| Formula | Space group | Method | Result |
|---|---|---|---|
| orthorhombic LiCdCl<sub>3</sub> | No. 62 | HSE06 hybrid DFT | computed band-gap energy 4.62 eV |
| Hf3Cu4Si4 | Immm | r2SCAN meta-GGA | shear modulus of elasticity 94 GPa; Young's modulus 236 GPa |